Computed values

DD-PBE0 on HSE06 geometries gives substitutional gallium on the indium site (GaIn) in bixbyite In2O3 (Ia-3) (charge +1, spin 1/2, on the In site with 6 O at a mean 2.18 Å, about C1 symmetry, nucleus: In with 6 O at 2.11 to 2.26 Å, 4.81 Å from the atom with the most spin) (remark: the isotropic part lacks core polarization) an indium-115 isotropic HFC constant of -41.0 MHz and a b(¹¹⁵In) (A∥ = a + 2b) of 1.53 MHz.

r²SCAN on HSE06 geometries predicts that an oxygen–silicon defect pair (O_{i}–Si_{Ga}) in Ga1 In1 O4 Zn1 (P2/m) (Ga and Zn ordered in rows, charge 0, spin 1/2, about C1 symmetry, nucleus: In with 6 O at 2.14 to 2.26 Å, 3.59 Å from the atom with the most spin) (remark: this charge is never the stable one; the isotropic part lacks core polarization) has an indium-115 isotropic HFC constant of 2.37 MHz and a b(¹¹⁵In) (A∥ = a + 2b) of 0.38 MHz.